[RPBE//rev-vdW-DF2] reaction Si3H8* → SiH3SiH2* + SiH3* on Co/Si-terminated CoSi(100) precovered with 1.9 (Cp) per nm², in-plane cell area 1.56 nm² (remark: not checked against measurements; an adsorbate has partly split; an adsorbed state may be short-lived; it may split as it lands): energy change of the surface reaction, each species adsorbed on its own = -0.90 eV
[r²SCAN+rVV10//rev-vdW-DF2] elementary step AlH(CH3)Cl* → AlHCl* + CH3* on RuAl(110) with mixed Al/Ru termination (remark: this method puts whole depositions too far uphill; the slab's lower magnetic state isn't used): energy change of the surface reaction, each species adsorbed on its own = -0.23 eV
[RPBE//rev-vdW-DF2] the reaction Mo(NH3)(PF3)2* → Mo(NH3)(PF3)* + PF3* on Mo/N-terminated β-Mo2N(001) (remark: this method puts whole depositions too far uphill): energy change of the surface reaction, each species adsorbed on its own = 0.18 eV
[r²SCAN+rVV10//rev-vdW-DF2] dissociation of adsorbed CCHCHCHC to adsorbed CHCHC and CHC on Sc/Si-terminated ScSi(010) (c < a < b setting) (remark: not checked against measurements): energy change of the surface reaction, each species adsorbed on its own = 0.55 eV
[HSE06-D3(BJ)//r²SCAN+rVV10] Si(001)-(2×1) with no spectator adsorbates around the reaction site, reaction SiH2Cl* → SiH2* + Cl* (decomposition of an adsorbed fragment; the group's Cl moves to a surface Si atom that is three or more bonds from its site, and its Si atom bonds to a surface Si atom that is two bonds from its site) at the two atoms of one dimer (Ge-SiH2Cl and Ge-Cl), A = 2.36 nm² per surface cell (remark: not checked against measurements; a state with two lone dangling bonds may have a lower, spin-polarized form; the reference surface relaxed to a lower form): ΔE_rxn = -0.53 eV
[rev-vdW-DF2] elementary step C2H4* → CH2CH* + H* on the Al/Cu-terminated η2-CuAl(001) surface, with cell axes ordered b < c < a (remark: not checked against measurements): energy change of the surface reaction, each species adsorbed on its own = 0.82 eV
[rev-vdW-DF2] the reaction AlH(CH3)2Cl* + Cu* → Al(CH3)2Cl* + CuH* on Al/Cu-terminated θ-CuAl2(101) (remark: this method puts whole depositions too far uphill; a bond is so stretched that an adsorbate may be little more than its pieces): energy change of the surface reaction, each species adsorbed on its own = -0.05 eV
[r²SCAN+rVV10//rev-vdW-DF2] CH3F(a) → CH3(a) + F(a) on HfN(100)-Hf/N (remark: not checked against measurements): energy change of the surface reaction, each species adsorbed on its own = -3.53 eV
[rev-vdW-DF2] the reaction CH3CH2I* → CH3CHI* + H* on Ir(111) precovered with 7.8 CO per nm², 1.03 nm² cell (remark: not checked against measurements; the layer rearranges into a higher form than its reference, and a lower one may exist; an adsorbed state may be short-lived): energy change of the surface reaction, each species adsorbed on its own = 0.37 eV
[r²SCAN on r²SCAN+rVV10 geometries] amorphous SiO2 (OH/Si = 1/6, modeled as Si36O75H6), reaction Si-O + CH3OH → Si-OCH3 + H-O of one molecule with one Si-O bond, one bond chosen as representative, 1.62 Å long, coordination 4 O at the attacked Si and 2 Si at the leaving O, angle at that O 128° (remark: the same calculation in r2SCAN+rVV10 missed its lab check on reaction energies; the glass is a bond-switching model): reaction energy relative to the gas-phase molecule and the pristine glass (negative = exothermic) = 0.99 eV
[HSE06-D3(BJ)//r²SCAN+rVV10] (111) surface of silicon with every outermost atom terminated by a single hydrogen atom, etch step (*Si)2SiBr2 + HBr(g) → (*Si)SiBr3 + *SiH (HBr breaking the Si-Si back bond; once the site has reacted with 1 HBr), simulation cell of 1.15 nm² (remark: not checked against measurements; other bonds change too): E_rxn (product minus isolated reactants) = 1.31 eV
[PBE0-D3(BJ) on r²SCAN+rVV10 geometries] low-density a-SiO2, reaction Si-O + NH3 → Si-NH2 + H-O of one molecule with one Si-O bond, single 1.63 Å bond picked for low TS energy, attacked Si 4-fold coordinated by O, leaving O 2-fold coordinated by Si, bond angle at that O 125° (remark: the same calculation in r2SCAN+rVV10 missed its lab check on reaction energies; the glass is a bond-switching model): reaction energy relative to the gas-phase molecule and the pristine glass (negative = exothermic) = 0.21 eV